r2SCAN predicts that Ir2Al3Si [Cm] has a volume of 14.8 Å³ per atom.

HSE06 predicts that AgCs2TeCl [P63/mmc, No. 194] has a theoretical least direct gap of 1.70 eV.

HSE06 gives BeClF [I-4, No. 82] a theoretical least direct gap of 7.76 eV.

r2SCAN predicts that AuRbC2 [P4/mmm, No. 123] has a formation energy of 0.13 eV per atom.

r²SCAN+rVV10 predicts that Fe2CuNaSe4 [I-4, No. 82] has a net magnetic moment of 0.00 μB per atom.

r²SCAN+U gives Fe2MnF6 [P42/mnm, No. 136] a volume of 12.6 Å³ per atom.

r2SCAN predicts that Ti2LaRbO6 [Amm2, No. 38] has a volume of 12.3 Å³ per atom.

r2SCAN predicts that Na4FeO3 [Pmmn] has a largest atomic moment of 3.14 μB, a magnetisation of 0.00 T and a lead of parallel spins over the best other order of -24.4 meV per magnetic atom.

r2SCAN predicts that potassium magnesium orthovanadate [R-3, No. 148] has a formation energy of -2.71 eV per atom.

r²SCAN+U gives VZnCl4 [Pmc21, No. 26] a volume of 24.2 Å³ per atom.

PBE predicts that Be3B2O3N2 [Pmn21] has a net magnetic moment of 0.00 μB per atom.

PBE gives TmSI [Pmmn, No. 59] (remark: 4f levels left out) a theoretical least direct gap of 2.74 eV.

r2SCAN predicts that Re2La3N6 [I4/mmm, No. 139] has a formation energy of -1.12 eV per atom.

r2SCAN predicts that monoclinic CuF2 [P21/c] has a theoretical least direct gap of 1.56 eV.

r2SCAN gives Mn2Sr3P2F4 [I4/mmm, No. 139] a formation energy of -2.80 eV per atom.

r²SCAN+U gives orthorhombic erbium orthochromite a largest altermagnetic splitting of 0.12 eV, a mean altermagnetic splitting of 0.021 eV and a lead of the best altermagnetic order over the best other of 2.2 meV per magnetic atom.

r²SCAN+U predicts that Ba2BiCoO6 [P42/mnm] has a net magnetic moment of 0.00 μB per atom.

r2SCAN gives Al3Zr5 [P63/mcm, No. 193] a volume of 20.9 Å³ per atom.

PBE0 gives calcite-type aluminium orthoborate a theoretical least direct gap of 8.87 eV, a density of 3.61 g/cm³ and an energy above competing phases of 24 meV/atom.

r2SCAN predicts that AgAs2O6 [C2/m] has a theoretical least direct gap of 0.52 eV.

r²SCAN+rVV10 gives SnAlLiSe4 [I-4, No. 82] a volume of 26.1 Å³ per atom.

r²SCAN+rVV10 gives RbCu2Br3 [Cmcm] a theoretical least direct gap of 2.12 eV.

HSE06 predicts that BaB2O2F4 [C2, No. 5] has a theoretical least direct gap of 8.39 eV and a density of 3.76 g/cm³.

r²SCAN+rVV10 predicts that Mn2Ba2Sb2O [P63/mmc, No. 194] has a density of 5.63 g/cm³, an energy above competing phases of -39 meV/atom and a cohesive energy of 4.23 eV/atom.